Computed values

1. CaBiZnO2(AsO4) (#14): r²SCAN average volume per atom 14.3 Å³/atom
2. AgHgVO4 (#15): the study of doping limits (r2SCAN, against HSE06's band edges) p-type doping limit above the VBM 0.85 eV, depth of the n-type pinning level below the bottom of the conduction band 1.43 eV, lower of the n-type and p-type doping limits 0.85 eV
3. FeCo2B3 (Pnma), (100) surface: r²SCAN E_vac − E_F 3.88 eV
4. CuMnS2 (C2/m): r²SCAN bulk modulus B_0 65 GPa
5. LiTa3O8 (#15): r²SCAN net magnetization 0.00 μB/atom
6. NiAl2TiO6 (#146): r2SCAN+U ΔE_f -2.91 eV/atom
7. Al3S4Cl (#5): HSE calculated minimum direct band gap 3.39 eV
8. hcp zinc metal (#194): r2SCAN+rVV10 ΔE_f 0.00 eV/atom
9. AgScS2 (#62): HSE calculated minimum direct band gap 2.58 eV
10. Zn8AuSb16F63 (#8): rev-vdW-DF2 average volume per atom 14.9 Å³/atom
11. (201) B20 RuGe surface: r²SCAN surface energy σ 1.88 J/m^2
12. LiCuMgSe2 (P3m1): r²SCAN theoretical density 4.67 g/cm^3, E_compound − E_competing phases 53 meV per atom, atomization energy per atom 3.46 eV/atom
13. Li2Ga5Se8 (#81): r2SCAN+rVV10 ΔE_f -0.78 eV/atom
14. Si3C (#122): HSE06+D3 ΔE_f 0.07 eV/atom
15. ScTiN2 (P4/nmm): r²SCAN elastic shear modulus 181 GPa, modulus of elasticity 436 GPa
16. BPH (#8): HSEsol calculated E_gap 2.80 eV
17. La2Sb (I4/mmm), (102) surface: r2SCAN+rVV10 E_vac − E_F 2.85 eV
18. LaPtP (P-6m2): r²SCAN theoretical density 9.52 g/cm^3, E_compound − E_competing phases -85 meV per atom, atomization energy per atom 5.88 eV/atom, N(E_F) 0.40 per eV per atom
19. Ti6N7 (P-3m1): r²SCAN bulk modulus B_0 287 GPa
20. rock-salt zirconium(IV) carbide: r2SCAN+rVV10 elastic shear modulus 174 GPa, modulus of elasticity 419 GPa; vs expt.: shear modulus = 170 GPa (cubic, 293 K, polycrystal average from single-crystal data), Young's modulus = 400 GPa (ceramic, typical value)
21. KTaN2 (#122), He interstitial: r²SCAN binding energy of a single interstitial He atom -0.63 eV, excess volume of the cell with one added He atom over the pristine cell 3.1 Å³, difference in total cell magnetic moment (with minus without one interstitial He atom) 0.00 μB
22. Hf6Os7Ga16 (#225): r²SCAN average volume per atom 16.1 Å³/atom
23. FeTeO3 (#62): r2SCAN+U theoretical density 6.10 g/cm^3, E_compound − E_competing phases 56 meV per atom
24. MnMo2O4 (#227): r2SCAN+U average volume per atom 12.5 Å³/atom